DFT results

Q: What does DFT (r2SCAN) give for Cu_In at the In core of the 90° Shockley partial dislocation in indium phosphide (space group No. 216) (Burgers vector 1/6⟨112⟩, line along ⟨110⟩, glide plane (111), core structure: glide set, with the double-period reconstruction, one defect per 16.7 Å of line) (remark: not checked against measurements)?
A: The ε(+2/0) − E_VBM,bulk at the core is 0.61 eV, the (0/-1) transition level above the bulk valence band maximum for the defect in bulk material is 0.20 eV and the (-1/-2) transition level above the bulk valence band maximum for the defect in bulk material is 0.51 eV.